DFT results

Σ5 (310)[001] symmetric tilt boundary in fcc Cu containing interstitial B, one B atom per 0.20 nm² of boundary, pulled along its normal at 0 K with the lateral lattice held, 40-site bicrystal 3.6 Å across at its narrowest with boundaries 12 Å apart, strain counted from the clean bicrystal's length, tension positive by DFT (PBEsol) => normal stress at 18% elongation 19.7 GPa, normal stress at 19.5% elongation 20.2 GPa
the (11-21)[1-100] symmetric tilt grain boundary in hcp Ru, pulled along its normal at 0 K with the lateral lattice held, 40-site bicrystal 4.7 Å across at its narrowest with boundaries 13 Å apart, 450 eV cutoff, strain counted from the clean bicrystal's length, tension positive by DFT (PBEsol) (remark: not fully relaxed) => normal stress at 13.5% elongation 25.1 GPa, normal stress at 15% elongation 26.5 GPa